Computed values

When Pb substituting for In in La3InO6 (Cmc21) (1 in 4) is calculated with HSE06 hybrid DFT, the calculated widest gap near the Fermi level is 1.531 eV, the calculated gap between filled and empty levels is 1.467 eV, the net spin moment of the cell is 1 μB and the largest spin moment on one atom is 0.291 μB.
When C_{P} in ordered Cs0.5Rb0.5CdP (P-3m1) (site fraction 1/8) is calculated with r2SCAN meta-GGA (remark: doubtful: the moment doesn't fit the electron count, so bands are partly filled on this k-mesh), the net spin moment of the cell is 0.535 μB and the largest spin moment on one atom is 0.141 μB.
In experiments on V2O5 (α, Pmmn), the density is 3.4 g/cm³. We ran r²SCAN+D3(BJ) on V2O5 (P21/c) and found that its lattice constant a is 5.112 Å, its lattice constant b is 5.394 Å, its lattice constant c is 8.009 Å, its density is 3.023 g/cm³, its mean distance to the nearest neighbour is 1.656 Å and its β of the conventional cell is 115.2 °.
We ran DFT (PBEsol) on a (1 1 0) slab of ZrMoO4 (I41/amd) (8.8 Å slab) and found that its largest spin moment on one atom is 1.355 μB.